Simulation summary

Mg3Ga8 (Immm, #71) was studied in r²SCAN, where its imaginary dielectric function ε_2 (interband only) at 0.5 eV equals 44, its imaginary dielectric function ε_2 (interband only) at 0.75 eV equals 40, its imaginary dielectric function ε_2 (interband only) at 1 eV equals 37, its imaginary dielectric function ε_2 (interband only) at 1.25 eV equals 29, its imaginary dielectric function ε_2 (interband only) at 1.5 eV equals 29 and its imaginary dielectric function ε_2 (interband only) at 2 eV equals 31.